DFT results

RPBE on rescaled PBEsol geometries gives the step edge parallel to [001] between (110) terraces of molybdenum in Im-3m (unreconstructed, one layer high, from the vicinal (750) surface with terraces 13.3 Å wide) (remark: such dipoles came out smaller than the few measured ones) an electric dipole moment of one repeat length of step (positive for work function change ΔΦ < 0) of 0.248 D.
LDA on rescaled PBEsol geometries predicts that the step edge parallel to [1-10] between (110) terraces of ruthenium aluminide in Pm-3m (unreconstructed, one layer high, from the vicinal (3 3 -1) surface with terraces 8.9 Å wide, lowest-energy edge termination in PBEsol at midway chemical potentials, whose least coordinated atom is Al with 7 neighbours, with 0.5 more Al atoms per period than the crystal and its terraces would have) (remark: such dipoles came out smaller than the few measured ones) has an electric dipole moment of one repeat length of step (positive for work function change ΔΦ < 0) of 0.116 D.
LDA on rescaled PBEsol geometries gives the B step (close-packed, with a triangular microfacet) on the (111) surface of Al in Fm-3m (unreconstructed, one layer high, from the vicinal (553) surface with terraces 10.7 Å wide) (remark: such dipoles came out smaller than the few measured ones) an electric dipole moment of one repeat length of step (positive for work function change ΔΦ < 0) of -0.004 D.
r2SCAN+rVV10 on rescaled PBEsol geometries predicts that the open ledge with line direction [11-2] on the (111)-oriented surface of cobalt disilicide (fluorite structure, unreconstructed, terrace ending in a whole Si-Co-Si layer, one layer high, from the vicinal (132) surface with terraces 7.5 Å wide, lowest-energy edge termination in PBEsol at midway chemical potentials, whose least coordinated atom is Si with 5 neighbours, with 1 more Si atom per period than the crystal and its terraces would have) (remark: such dipoles came out smaller than the few measured ones) has an electric dipole moment of one repeat length of step (positive for work function change ΔΦ < 0) of 0.336 D.
r2SCAN+rVV10 on rescaled PBEsol geometries predicts that the A-type step on the (111) surface of nickel disilicide (fluorite structure, unreconstructed, terrace ending in a whole Si-Ni-Si layer, one layer high, from the vicinal (223) surface with terraces 15.4 Å wide, second lowest-energy edge termination in PBEsol at midway chemical potentials, whose least coordinated atom is Si with 5 neighbours, with 1 more Si atom per period than the crystal and its terraces would have) (remark: rough, as it depends on the slab's thickness; such dipoles came out smaller than the few measured ones) has an electric dipole moment of one repeat length of step (positive for work function change ΔΦ < 0) of -0.133 D.
RPBE on rescaled PBEsol geometries predicts that the [1-210] step (for a miscut toward (10-10)) on the (10-11) surface of ruthenium in P63/mmc (unreconstructed, terrace ending in a close pair of planes, one layer high, from the vicinal (30-32) surface with terraces 13.4 Å wide, lowest-energy edge termination in PBEsol, whose least coordinated atom is Ru with 8 neighbours) (remark: such dipoles came out smaller than the few measured ones) has an electric dipole moment of one repeat length of step (positive for work function change ΔΦ < 0) of 0.048 D.
r2SCAN+rVV10 on rescaled PBEsol geometries gives the A-type step on the (111) surface of lead in Fm-3m (unreconstructed, one layer high, from the vicinal (223) surface with terraces 14.1 Å wide) (remark: rough, as it depends on the slab's thickness; such dipoles came out smaller than the few measured ones) an electric dipole moment of one repeat length of step (positive for work function change ΔΦ < 0) of -0.031 D.
LDA on rescaled PBEsol geometries gives the type-B close-packed step edge with a triangular microfacet on the N-terminated (111) face of titanium nitride in Fm-3m (unreconstructed, one layer high, from the vicinal (332) surface with terraces 13.8 Å wide, lowest-energy edge termination in PBEsol at midway chemical potentials, whose least coordinated atom is N with 3 neighbours, with 0.67 fewer N atoms per period than the crystal and its terraces would have) (remark: such dipoles came out smaller than the few measured ones) an electric dipole moment of one repeat length of step (positive for work function change ΔΦ < 0) of 1.546 D.
GGA-PBEsol predicts that the step edge parallel to [1-10] between (110) terraces of tantalum in Im-3m (unreconstructed, one layer high, from the vicinal (5 5 -2) surface with terraces 8.2 Å wide) (remark: such dipoles came out smaller than the few measured ones) has an electric dipole moment of one repeat length of step (positive for work function change ΔΦ < 0) of 0.558 D.
GGA-PBEsol gives the A-type step on the (111) surface of scandium trialuminide (L12 structure, unreconstructed, one layer high, from the vicinal (223) surface with terraces 11.6 Å wide, lowest-energy edge termination in PBEsol at midway chemical potentials, whose least coordinated atom is Sc with 7 neighbours, with 0.33 more Sc atoms per period than the crystal and its terraces would have) (remark: such dipoles came out smaller than the few measured ones) an electric dipole moment of one repeat length of step (positive for work function change ΔΦ < 0) of 0.538 D.
r2SCAN+rVV10 on rescaled PBEsol geometries predicts that the close-packed step with a triangular microfacet (type B) between (111) terraces of rhodium in Fm-3m (unreconstructed, one layer high, from the vicinal (221) surface with terraces 7.7 Å wide) (remark: run without spin, though a magnetic state lies lower; such dipoles came out smaller than the few measured ones) has an electric dipole moment of one repeat length of step (positive for work function change ΔΦ < 0) of 0.201 D.
r2SCAN+rVV10 on rescaled PBEsol geometries gives the step edge parallel to [1-12] between (110) terraces of copper in Fm-3m (unreconstructed, one layer high, from the vicinal (11 9 -1) surface with terraces 10.3 Å wide) (remark: rough, as it depends on the slab's thickness; such dipoles came out smaller than the few measured ones) an electric dipole moment of one repeat length of step (positive for work function change ΔΦ < 0) of 0.003 D.
r2SCAN+rVV10 on rescaled PBEsol geometries gives the step along [1-10] on the (110) surface of WSi2 (C11b structure, unreconstructed, one layer high, from the vicinal (2 2 -1) surface with terraces 15.6 Å wide, second lowest-energy edge termination in PBEsol at midway chemical potentials, whose least coordinated atom is Si with 5 neighbours, stoichiometric) (remark: such dipoles came out smaller than the few measured ones) an electric dipole moment of one repeat length of step (positive for work function change ΔΦ < 0) of -0.278 D.
RPBE on rescaled PBEsol geometries gives the open ledge with line direction [11-2] on the (111)-oriented surface of iridium in Fm-3m (unreconstructed, one layer high, from the vicinal (465) surface with terraces 13.6 Å wide) (remark: such dipoles came out smaller than the few measured ones) an electric dipole moment of one repeat length of step (positive for work function change ΔΦ < 0) of 0.354 D.
r2SCAN+rVV10 on rescaled PBEsol geometries gives the step edge parallel to [001] between (110) terraces of tungsten in Im-3m (unreconstructed, one layer high, from the vicinal (750) surface with terraces 13.4 Å wide) (remark: such dipoles came out smaller than the few measured ones) an electric dipole moment of one repeat length of step (positive for work function change ΔΦ < 0) of 0.320 D.
RPBE on rescaled PBEsol geometries gives the step edge parallel to [001] between (110) terraces of molybdenum disilicide (C11b structure, unreconstructed, one layer high, from the vicinal (530) surface with terraces 9.0 Å wide) (remark: such dipoles came out smaller than the few measured ones) an electric dipole moment of one repeat length of step (positive for work function change ΔΦ < 0) of -0.609 D.
r2SCAN+rVV10 on rescaled PBEsol geometries gives the step edge parallel to [1-11] between (110) terraces of niobium in Im-3m (unreconstructed, one layer high, from the vicinal (6 5 -1) surface with terraces 14.8 Å wide) (remark: such dipoles came out smaller than the few measured ones) an electric dipole moment of one repeat length of step (positive for work function change ΔΦ < 0) of 0.324 D.
GGA-PBEsol predicts that the [011]-oriented step edge on the aluminum-terminated (100) face of nickel monoaluminide in Pm-3m (unreconstructed, one layer high, from the vicinal (6 -1 1) surface with terraces 12.2 Å wide, lowest-energy edge termination in PBEsol at midway chemical potentials, whose least coordinated atom is Al with 7 neighbours, with 1 fewer Al atom per period than the crystal and its terraces would have) (remark: such dipoles came out smaller than the few measured ones) has an electric dipole moment of one repeat length of step (positive for work function change ΔΦ < 0) of -0.181 D.
RPBE on rescaled PBEsol geometries predicts that the close-packed step with a triangular microfacet (type B) between (111) terraces of silver in Fm-3m (unreconstructed, one layer high, from the vicinal (775) surface with terraces 15.7 Å wide) (remark: such dipoles came out smaller than the few measured ones) has an electric dipole moment of one repeat length of step (positive for work function change ΔΦ < 0) of 0.097 D.
RPBE on rescaled PBEsol geometries gives the alternating A- and B-type close-packed steps on the (0001) surface of cobalt in P63/mmc (unreconstructed, one layer high, from the vicinal (01-16) surface with terraces 6.4 Å wide, mean of two alternating steps) (remark: such dipoles came out smaller than the few measured ones) an electric dipole moment of one repeat length of step (positive for work function change ΔΦ < 0) of 0.177 D.